Simulation summary

Ag2CuGaF6 [C2/m]; PBEsol+D3(BJ); formation energy from the elements -1.56 eV/atom
TiNbSi$_{4}$C$_{6}$ [Pmm2]; PBEsol; formation energy from the elements -0.09 eV/atom
Sr$_{2}$AuCoSi$_{2}$ [P-4m2]; PBEsol (remark: not the ground state); formation energy from the elements -0.40 eV/atom
MgIrAgIn [F-43m]; MACE-MPA-0 (machine-learned potential); formation energy from the elements -0.20 eV/atom
Cs2SeSO5 [P1, triclinic]; MACE-MPA-0 (machine-learned potential); formation energy from the elements -1.57 eV/atom
Sc$_{2}$TaZn$_{6}$ [P6/mmm]; MS-PBEl (remark: doubtful: it includes the strain energy of another functional's geometry); formation energy from the elements -0.24 eV/atom
LiBa$_{2}$AgBr$_{6}$ [R3]; r2SCAN; formation energy from the elements -2.02 eV/atom
Sc$_{2}$Al$_{3}$AgSe$_{8}$ [Imm2]; PET-MAD-S 1.6 (machine-learned potential); formation energy from the elements -1.21 eV/atom